First-principles data

Within r2SCAN, the (100) surface of Ni<sub>2</sub>LuB<sub>2</sub>C [I4/mmm] (t<sub>film</sub> = 5.1 Å) is found to have a DOS within ~0.2 eV of E<sub>F</sub> of 0.490 states/eV per atom.
A film with its surfaces parallel to the (110) planes of Al (about 7 Å thick, with silver in place of the outermost aluminum) was studied in PBEsol, where its calculated E<sub>gap</sub> equals 0.0 eV.
W3MoSi8 [Cmmm] was studied in PBE (remark: without LO-TO splitting), where its highest optical phonon frequency at Γ equals 433 cm⁻¹.
The (111) surface of fluorite-type NiSi<sub>2</sub> (t<sub>film</sub> = 9.3 Å) was studied in PBEsol, where its DOS within ~0.2 eV of E<sub>F</sub> equals 0.339 states/eV per atom.
A neutral O interstitial in In3GaTeSe3 [P3m1] (32-atom cell) was studied in PBE+D3(BJ), where its largest host-atom relaxation distance equals 0.610 Å.
The (10-10) surface of wurtzite MgTe [P6<sub>3</sub>mc] (t<sub>film</sub> = 7.9 Å) was studied in PBE+D3 (remark: doubtful: it includes the strain energy of another functional's geometry), where its surface energy equals 0.4 J/m^2.
Within PBE+D3(BJ), a neutral Ta vacancy in VTaSe4 [P-6m2] (24-atom cell, from the pure elements) is found to have an E<sub>f</sub> of 4.0 eV.
Within r2SCAN+SOC, ThReB4 [Cmmm] is found to have a DOS within ~0.4 eV of E<sub>F</sub> of 0.228 states/eV per atom.